Simulation summary

When BaAg2Ge2 (space group #139) is calculated with DFT-r2SCAN, the mean interband ε2 from 800 to 2500 nm is 12.
When RbTl2AlF6 (space group R-3m) is calculated with DFT-r2SCAN, the mean Bader basin volume (Rb) is 26.2 Å³, the mean Bader basin volume (Tl) is 30.4 Å³, the mean Bader basin volume (Al) is 3.0 Å³ and the mean Bader basin volume (F) is 14.9 Å³.
When Tl3PaV2S6 (space group #12) is calculated with DFT-r2SCAN, the distance to the next valence band of its spin is 0.00 eV.
When Ti4VTe8 (space group #166) is calculated with r2SCAN+rVV10, the magnetisation is 0.031 T and the spin polarisation at Fermi level is -84 %.